Within TASK, O interstitial near the interface between Al2O3 and Ga-terminated GaAs(001) (1.4 Å into the amorphous Al2O3 from interface 2, the lower cation-terminated (001) face of GaAs against Al2O3, bonded to 1 Al + 1 O at charge 0, bonded to 1 Al + 1 Ga at charge -2) (remark: one site in one model; one charge is only metastable; the same calculation in HSE06 missed its lab check) is found to have a transition level above valence band of GaAs (0/-2) of -0.67 eV. a V_O defect in the vicinity of the interface between HfO2 and the Ga-terminated (001) surface of GaAs (4.4 Å into the amorphous HfO2 from interface 2, the lower cation-terminated (001) face of GaAs against HfO2, at a site bonded to 3 Hf) was studied in HISS (remark: one site in one model; one charge is only metastable; the same calculation in HSE06 missed its lab check), where its transition level above valence band of GaAs (+1/0) equals 1.96 eV.